Task: estimate the MS-PBEl result for ScRuZn₅ (space group P4/mmm) (+1.2% biaxial strain in the (001) plane) (remark: doubtful: the differences between the cells may be largely numerical noise or rounding).
Answer: energy relative to the unstrained cell 1.254 meV/atom and mean in-plane stress, positive in tension 2.174 GPa

Task: estimate the HLE16 result for Na₃Cu₃Sb₂Se₂S₆ (space group P1) (remark: doubtful).
Answer: hole mass (harmonic mean over directions) 1.302 m_e

Task: estimate the DFT-PBEsol result for Ba₃Lu₂Se₆ (space group I4/mmm).
Answer: lattice constant a 5.234 Å, lattice constant c 25.58 Å, density 5.856 g/cm³ and mean distance to the nearest neighbour 2.784 Å

Task: estimate the DFT-PBEsol result for KLuO2 (space group R-3m).
Answer: density 6.781 g/cm³, mean distance to the nearest neighbour 2.374 Å, lattice constant a 3.364 Å, lattice constant c 18.44 Å and mean distance from the Lu site to its 6 nearest neighbours 2.252 Å

Task: estimate the SG4 result for CsY₂TlSe₄ (space group P6̄m2).
Answer: energy of formation -1.52 eV per atom

Q: What does DD-r2SCANH give for SrBi₂SnO₆ (space group R3) (remark: doubtful: the cells may differ in a second way, such as a distortion that only some of them made, so their differences needn't come from the stated change)?
A: The computed band gap is 4.69 eV.

Q: What does DFT-PBEsol give for Mg3MnO4 (space group Pmmm)?
A: The mean electron mass is 0.34 electron masses.

Task: estimate the DFT-PBEsol result for Ca₂Co₃Cd (space group R3̄m).
Answer: bulk modulus 85 GPa

Task: estimate the DFT-PBEsol result for Ta₅Sn (space group Cmmm).
Answer: lowest optical phonon at the zone centre (negative if imaginary) 65.11 cm⁻¹

Task: estimate the MACE-MPA-0 (machine-learned potential) result for Ti₃Pt₃Si₂Ge (space group P6̄).
Answer: energy of formation -0.88 eV per atom

Q: What does PET-OMAD-S (machine-learned potential) give for AuGa2PSe2 (space group I-4m2)?
A: The elastic constant C44 is 36.45 GPa, the Poisson's ratio (Hill average) is 0.332, the longitudinal speed of sound in a polycrystal is 4.056 km/s, the transverse speed of sound in a polycrystal is 2.032 km/s and the elastic Debye temperature is 239.5 K.

Task: estimate the hybrid DFT (HSE06) result for CsCl-type NiMn (-1% uniaxial strain along [001]).
Answer: density of states within about 0.2 eV of the Fermi level 0.133 states/eV per atom, spin polarisation near the Fermi level 100 %, largest spin moment on one atom 4.070 μB, energy relative to the unstrained cell 0.311 meV/atom and uniaxial stress, positive in tension -1.223 GPa